First-principles data

r2SCAN+rVV10 shifted to the HSE06 gap predicts that C14H18N4O12Zn (#2) has a long-wavelength refractive index of 1.69, a high-frequency dielectric constant of 2.86, a real refractive index (589 nm) of 1.72, a long-wavelength Δn of 0.324, a birefringence Δn at 589 nm of 0.352 and an Abbe number Vd of 32.